Simulation summary

| Compound | Symmetry | Method | Remark | E_f [eV/atom] |
|---|---|---|---|---|
| PbBe4SSe4 | I-4m2 | HSE06 | - | -0.76 |
| trigonal Tl3Pd2 | P-3m1 | r2SCAN+D3(BJ) | - | -0.17 |
| tetragonal AgCuBa2C | P4/mmm | SOGGA | - | 0.19 |
| monoclinic BiCdMgK3O6 | C2 | LDA | doubtful: it includes the strain energy of another functional's geometry | -1.65 |